{"formula": "I/RuAl(110) with 8.0 I atoms nm⁻² adsorbed on the originally clean surface", "case": "1.00 nm² surface cell", "xc": "RPBE//r2SCAN+rVV10", "remark": "r2SCAN+rVV10 missed its lab check on level shifts; r2SCAN+rVV10's magnetism here may be an artefact", "work function [eV]": 3.90, "change in work function from the unmodified surface [eV]": -0.68}
{"formula": "Al(CH2CHCH2)(CH3)2 on Al/Ni-terminated NiAl(110)", "xc": "rev-vdW-DF2", "shortest bond from adsorbate Al to surface Ni [Å]": 2.65, "shortest bond from adsorbate Al to surface Al [Å]": 2.70, "shortest bond from adsorbate C to surface Ni [Å]": 2.10, "shortest bond from adsorbate C to surface Al [Å]": 2.22, "longest C-C bond length within the adsorbate [Å]": 1.49, "longest Al-C bond length within the adsorbate [Å]": 2.29}
{"formula": "anti-aligned bilayer SnS2 under interlayer sliding (initial stacking AbC AcB, final stacking AbC BaC)", "case": "εxx = εyy = +2%, atomic planes listed from the bottom, A/B/C for anions and a/b/c for cations", "xc": "optB86b-vdW", "remark": "not checked against measurements; sensitive to the choice of valence shells", "energy of a shear domain wall (Frenkel-Kontorova model) [eV/nm]": 0.758, "energy of a tensile domain wall (Frenkel-Kontorova model) [eV/nm]": 1.213, "width of a tensile domain wall (Frenkel-Kontorova model) [nm]": 5.02}
{"formula": "amorphous SiOCN with 11 at.% H (Si40O40N18C10H14 model)", "case": "reaction Si-O + HF → Si-F + H-O of one molecule with one Si-O bond, at one 1.66 Å bond picked as typical, with the attacked Si bonded to 2 O, 1 N and 1 C, and the leaving O to 2 Si at an angle of 120° to the bond, at the transition state", "xc": "r2SCAN+rVV10", "remark": "the glass is a bond-switching model; the attacked bond doesn't fully break", "imaginary wavenumber with the rest of the glass held still [cm-1]": 575, "distance from the attacked Si to the leaving O [Å]": 1.78, "distance from the attacked Si to the molecule's F [Å]": 2.00, "distance from the molecule's F to the transferred H [Å]": 1.18, "distance from the leaving O to the transferred H [Å]": 1.19}
{"formula": "ScAl7N8", "sg": "Cm", "case": "Ta in an interstitial position (Ta_{i}), chemically ordered alloy, growth conditions giving the lowest formation energy, Δμ(Ta) = -0.43 eV with respect to elemental Ta", "xc": "r2SCAN with HSE06 band edges", "remark": "a lower state may be missing; not converged with the cell's size; the host itself is unstable; the chemical potentials are unsure; not checked against measurements", "formation energy with Fermi level at valence band top (charge -1) [eV]": 15.14}
{"formula": "HfZrO4", "sg": "Pc", "case": "Pt at the Hf position (PtHf), total magnetic moment 1 μB for q = -1 and 0 μB for q = -2, metastable configuration at q = -1", "xc": "DD-r2SCAN", "remark": "such values missed their lab check", "vertical emission energy if radiative (electron capture at charge -1) [eV]": 2.56, "vertical photoionization energy (electron release from charge -2) [eV]": 4.99}
{"formula": "amorphous phase of In-Ga-Zn-O with 1:4:1 cation stoichiometry", "case": "In atom (bonded to 6 O; 3.10 Å from the defect) at interstitial H (charge -1; as a hydroxyl; nearest metals Ga at 2.4 Å, Ga at 2.5 Å, Ga at 2.9 Å, In at 3.1 Å and Ga at 3.3 Å)", "xc": "r²SCAN", "remark": "such values missed their lab check, which had only other elements; a learned potential made the glass; metals trap two of the electrons, and in HSE06 such forms are almost never as stable as charge +1", "quadrupole coupling C_Q of ¹¹⁵In [MHz]": 204, "field-gradient asymmetry η": 0.61}
{"formula": "H2S/h-BN (single molecule, free-standing monolayer, vacancy of one N and its three neighbours, 6 rim atoms replaced by O)", "xc": "r2SCAN+rVV10", "remark": "r2SCAN+rVV10 missed its lab check on the few such cases measured", "energy relative to the free gas (at the transition state for passing through) [eV]": 2.22, "adsorption energy (in its physisorption well, negative if bound) [eV]": -0.340, "barrier to pass through the sheet from its physisorption well [eV]": 2.55}
{"formula": "Ru substituting for Al at the (101)[010] symmetric tilt grain boundary in θ-CuAl2", "case": "one solute atom per 0.92 nm²", "xc": "r²SCAN", "remark": "not checked against measurements; a lower structure of the clean boundary exists", "Rice-Wang change in the work of separation per solute atom (negative if embrittling) (solute at its most stable site on either fracture surface) [eV]": 0.47, "change in the work of separation per area (solute at its most stable site on either fracture surface) [J/m²]": 0.08, "free-surface segregation energy from a substitutional site in bulk CuAl2 (negative if bound) (solute at its most stable site on either fracture surface) [eV]": -0.06}
{"formula": "freestanding monolayer 2H-MoS2 under 2% biaxial tension with one S vacancy", "xc": "HSE06", "remark": "not checked against measurements", "formation energy when neutral (from α-S) [eV]": 3.21, "formation energy when neutral (Mo-rich) [eV]": 1.76, "formation energy when neutral (S-rich) [eV]": 3.21}
{"formula": "gas-phase ion-pair formation e⁻ + c-C2H4O → C2H3O⁺ (SMILES [CH]1CO1) + H⁻ + e⁻", "case": "parent molecule: ethylene oxide", "xc": "PBE0-D3(BJ)//ωB97X-D3(BJ)", "remark": "not checked against measurements", "thermochemical threshold energy at 0 K [eV]": 11.39}
{"formula": "a bilayer of MoSSe (S-Mo-Se from the bottom) on WSe2 in AbA BaB stacking", "case": "sites lettered from the bottom, anions in capitals, strained to a common lattice", "xc": "r2SCAN+rVV10", "remark": "not checked against measurements", "interlayer spacing between the facing atomic planes [Å]": 3.178, "electrostatic potential step (vacuum above minus below) [mV]": 621.1, "interlayer shear mode of rigid layers [cm-1]": 16.8, "interlayer breathing mode of rigid layers [cm-1]": 30.1, "electron transfer from the lower layer to the upper [×10¹² cm⁻²]": 3.39}
{"formula": "H/Si(110) at a coverage of one H on every top-layer Si atom", "case": "etch step (*Si)(*SiH)2SiH + HBr(g) → (*Si)(*SiH)2SiBr + H2(g) (HBr replacing H), 1.25 nm² surface cell", "xc": "HSE06-D3(BJ)//r2SCAN+rVV10", "remark": "its k-points omit Γ, so the gap may be too wide", "lowest unoccupied level of the slab (after the step, with any gaseous product gone, relative to vacuum) [eV]": -3.20}
{"formula": "lone zinc atom on a free-standing one-layer 1T-ZrS2 membrane with one missing S atom in the top face", "case": "adatom binding site reached from the lower side", "xc": "r2SCAN+rVV10", "Bader charge of Zn [e]": 0.93, "shortest Zn-S distance [Å]": 2.22}
{"formula": "ferroelectric orthorhombic ZrO2", "case": "Na at the Zr position (NaZr), Δμi = 0 for all elements, relative to the elemental phases", "xc": "r2SCAN with HSE06 band edges", "remark": "not checked against measurements", "formation energy with Fermi level in mid gap [eV]": 7.13, "most stable charge with Fermi level in mid gap [e]": -3}
{"formula": "Σ9 (114)[1-10] symmetric tilt grain boundary in rock-salt TiC", "xc": "r²SCAN", "remark": "not checked against measurements", "work of separation [J/m²]": 3.54}